Simulation summary

Holes in Na2P2S6 (space group P21/m) was studied in HSE06 + spin-orbit coupling, where its highest power factor over relaxation time (300 K) equals 13 ×10¹⁰ W/(m K² s), its highest power factor over relaxation time (600 K) equals 18 ×10¹⁰ W/(m K² s) and its highest power factor over relaxation time (900 K) equals 20 ×10¹⁰ W/(m K² s).
Within r2SCAN, Ta2NiRuSn2 (space group #122) is found to have a mean longitudinal polar phonon of 33 meV.
NH4B3O5 (space group #15) was studied in r2SCAN, where its rms displacement along one axis at 0 K (N) equals 0.072 Å, its rms displacement along one axis at 0 K (H) equals 0.145 Å, its rms displacement along one axis at 0 K (B) equals 0.051 Å and its rms displacement along one axis at 0 K (O) equals 0.054 Å.
Within HSE06 + spin-orbit coupling, PtGeSe3 (space group #12) is found to have a undoped Seebeck coefficient (900 K) of -341 μV/K.
Within r2SCAN, Rb3CoO2 (space group #62) is found to have a rms displacement at 298 K (O, a) of 0.147 Å, a rms displacement at 298 K (O, b) of 0.191 Å and a rms displacement at 298 K (O, c) of 0.149 Å.
Within r2SCAN, MnGa2Se2S2 (space group #1) is found to have a vibrational free energy (50 K) of 35 meV/atom, a vibrational free energy (100 K) of 31 meV/atom, a vibrational free energy (200 K) of 12 meV/atom, a vibrational free energy (298 K) of -17 meV/atom, a vibrational free energy (600 K) of -147 meV/atom and a vibrational free energy (1000 K) of -378 meV/atom.
Within r2SCAN, zinc cyanamide (space group #122) is found to have an isochoric specific heat at 298 K of 0.624 J/(g K).
Within r2SCAN+U, cubic CsFeO2 (remark: has imaginary modes) is found to have a most imaginary phonon frequency of -126 cm-1 and a highest phonon frequency of 846 cm-1.